First-principles data

Task: estimate the LDA result for cubic Ta$_{6}$NiPt (space group Pm$\bar{3}$, No. 200).
Answer: computed energy band gap 0.00 eV

Task: estimate the optB86b-vdW result for orthorhombic HfVMo$_{2}$N$_{2}$ (space group Amm2, No. 38).
Answer: computed energy band gap 0.00 eV

Task: estimate the HSE06 result for Sr2ZnH6 (space group I4/mmm).
Answer: computed energy band gap 2.28 eV

Task: estimate the r2SCAN result for tetragonal ScRu$_{2}$Co (space group P4/mmm, No. 123).
Answer: computed energy band gap 0.00 eV

Q: What does r2SCAN give for hexagonal AsF$_{3}$ (space group P6$_{3}$/mmc, No. 194)?
A: The computed energy band gap is 3.49 eV.

Task: estimate the r2SCAN result for YAuTe2 (space group P-3m1) (on the lattice of YAgTe2).
Answer: computed energy band gap 0.26 eV

Task: estimate the HSE06 result for trigonal W$_{5}$VN$_{6}$ (space group P3m1, No. 156).
Answer: computed energy band gap 0.00 eV

Task: estimate the PBEsol result for orthorhombic CaN$_{6}$ (space group Fddd, No. 70) (-3.6% biaxial strain in the (100) plane, other dimensions held).
Answer: computed energy band gap 3.29 eV

Q: What does HSE06 give for orthorhombic MnAl$_{6}$ (-1.6% uniaxial strain along [010])?
A: The computed energy band gap is 0.00 eV.
Experiment gives unstrained MnAl6 (Cmcm) a band gap of 0 eV (metallic, no gap).

Task: estimate the PBEsol+DMFT result for Ni3Sb4 (space group C2/m) (at 7.5 GPa).
Answer: computed energy band gap 0.00 eV

Task: estimate the HSE06+D3(BJ) result for trigonal WTa$_{2}$S$_{4}$Se$_{2}$ (space group P3m1, No. 156).
Answer: computed energy band gap 0.00 eV

Task: estimate the evGW0@r2SCAN result for gamma-InSe (space group R3m, No. 160) (-1.2% biaxial strain in the (10-10) plane).
Answer: computed energy band gap 1.40 eV
When unstrained InSe (rhombohedral, R3m) is measured, the band gap is 1.32 eV (indirect).

Task: estimate the GW (G0W0@r2SCAN) result for monoclinic GeH$_{3}$BCl$_{5}$PSi (space group P2$_{1}$/m, No. 11) (at 1 GPa).
Answer: computed energy band gap 5.09 eV

Q: What does r2SCAN0 give for beta-SnS (+2% biaxial strain in the (010) plane)?
A: The computed energy band gap is 1.95 eV.
Experimentally, unstrained SnS (herzenbergite, Pnma) has a band gap of 1.1 eV (indirect).

Q: What does TASK give for tetragonal CuGa$_{4}$AlTe$_{8}$ (space group P$\bar{4}$2m, No. 111) (-1.5% uniaxial strain along [001])?
A: The computed energy band gap is 0.93 eV.

Task: estimate the HSE06 result for rhombohedral CoNi$_{3}$GeSi$_{3}$ (space group R3, No. 146) (-3% biaxial strain in the (0001) plane).
Answer: computed energy band gap 0.00 eV

Q: What does rMS-RPBEl give for trigonal Mo$_{2}$ZrSe$_{5}$Te (space group P3m1, No. 156) (on the lattice of Hf2ZrSe5Te)?
A: The computed energy band gap is 0.00 eV.

Q: What does HSE06 give for Pb6SiSe8 (space group F-43m)?
A: The computed energy band gap is 2.46 eV.

Q: What does HSE06 give for trigonal FeCo$_{9}$Pt$_{2}$ (space group P3m1, No. 156) (+3% biaxial strain in the (11-20) plane, other dimensions held)?
A: The computed energy band gap is 0.00 eV.

Task: estimate the LDA result for Ta5Mo (space group Cmmm) (at 8 GPa).
Answer: computed energy band gap 0.00 eV

Task: estimate the HSE06 result for tetragonal ZnBe$_{4}$S$_{2}$Se$_{3}$ (space group I$\bar{4}$m2, No. 119).
Answer: computed energy band gap 3.66 eV

Task: estimate the PBEsol0 result for monoclinic Cu$_{3}$AgGa$_{2}$Al$_{2}$Te$_{8}$ (space group C2, No. 5) (+1.6% biaxial strain in the (001) plane).
Answer: computed energy band gap 1.42 eV

Task: estimate the WC result for tetragonal ordered Pd$_{2}$AgZn$_{0.5}$Hg$_{0.5}$ (space group P4/mmm, No. 123).
Answer: computed energy band gap 0.00 eV

Task: estimate the PBEsol+DMFT result for trigonal Ti$_{2}$PdNi$_{3}$Al$_{2}$ (space group P3m1, No. 156) (+2% uniaxial strain along [1-100]).
Answer: computed energy band gap 0.00 eV

Task: estimate the HISS+SOC result for tetragonal SrTaNO$_{2}$ (space group P4mm, No. 99).
Answer: computed energy band gap 3.25 eV
As measured, SrTaNO2 (I4/mcm) has an optical gap of 2.1 eV (powder, diffuse reflectance onset).

Task: estimate the HSE06 result for tetragonal CaAg$_{2}$Si$_{2}$ (space group I4/mmm, No. 139) (+2.4% biaxial strain in the (100) plane, other dimensions held).
Answer: computed energy band gap 0.00 eV

Q: What does LDA give for SnMo3Se2Te6 (space group P3m1)?
A: The computed energy band gap is 0.00 eV.

Task: estimate the AK13 result for triclinic C$_{8}$H$_{12}$N$_{4}$ (space group P$\bar{1}$, No. 2).
Answer: computed energy band gap 3.44 eV

Task: estimate the vdW-DF-C09 result for monoclinic Pb$_{2}$Hf$_{2}$ZrO$_{8}$ (space group C2/m, No. 12).
Answer: computed energy band gap 3.30 eV

Task: estimate the optPBE-vdW result for monoclinic Ni$_{2}$Fe (space group P2/m, No. 10) (+5.4% shear strain between [010] and [001]).
Answer: computed energy band gap 0.00 eV

Task: estimate the HSE06 result for rhombohedral ordered CdS$_{0.4}$Te$_{0.6}$ (space group R$\bar{3}$m, No. 166).
Answer: computed energy band gap 0.00 eV

Task: estimate the HSE06+D3(BJ) result for C8H7BrO2 (space group P-1) (+1% biaxial strain in the (001) plane).
Answer: computed energy band gap 3.42 eV